Calculated properties

Task: estimate the r²SCAN result for the (011) surface of MgAu2In2 (Pmmn).
Answer: specific surface energy 0.77 J/m²

Task: estimate the r²SCAN result for the Al1 Cu1 Fe1 (102) surface (P4/nmm).
Answer: specific surface energy 1.88 J/m²

Q: What does r²SCAN give for the (101) surface of Na2BaSi4 (Ima2)?
A: The specific surface energy is 0.44 J/m².

Task: estimate the r²SCAN result for the Cu1 In3 Sm2 (10$\bar{1}$2) surface (P3m1).
Answer: specific surface energy 1.03 J/m²

Task: estimate the r²SCAN result for the Mn5 Si2 (110) surface (P4$_{1}$2$_{1}$2).
Answer: specific surface energy 1.62 J/m²

Task: estimate the r²SCAN result for the Ru4 Si1 Ti3 (11$\bar{2}$3) surface (R$\bar{3}$m).
Answer: specific surface energy 3.00 J/m²

Task: estimate the r²SCAN result for the (11$\bar{2}$0) face of barium chlorapatite (Ba$_{5}$(PO$_{4}$)$_{3}$Cl).
Answer: specific surface energy 0.74 J/m²

Q: What does r²SCAN give for the Bi6 O12 Sb1 (0001) surface (R$\bar{3}$) (remark: perhaps lowered by a distortion)?
A: The specific surface energy is 0.43 J/m².

Task: estimate the r²SCAN result for the Li12 Na3 O16 Rb1 Si4 (101) surface (I4/m) (remark: may be polar).
Answer: specific surface energy 0.87 J/m²

Q: What does r2SCAN+rVV10 give for the rock-salt EuO (210) surface?
A: The specific surface energy is 1.15 J/m².

Q: What does r2SCAN+rVV10 give for the Ga1 S3 Sn1 (11$\bar{2}$1) surface (P$\bar{3}$1m)?
A: The specific surface energy is 0.31 J/m².

Task: estimate the r²SCAN result for the Ga5 Pd2 Sc5 (012) surface (Immm).
Answer: specific surface energy 1.33 J/m²

Q: What does r2SCAN+rVV10 give for the (11-1) surface of Ag16CuZn7Sn8Te8S24 (Cm)?
A: The specific surface energy is 0.54 J/m².

Q: What does r2SCAN+U give for the Ba1 Mg2 O8 V2 (10$\bar{1}$1) surface (P$\bar{3}$)?
A: The specific surface energy is 0.47 J/m².

Q: What does r2SCAN+rVV10 give for the K3 Rb3 Se13 Sn3 Zn4 (10$\bar{1}$1) surface (R3m)?
A: The specific surface energy is 0.25 J/m².

Q: What does r2SCAN+rVV10 give for the Bi5 Sc6 Te1 (10$\bar{1}$) surface (C2/m)?
A: The specific surface energy is 0.63 J/m².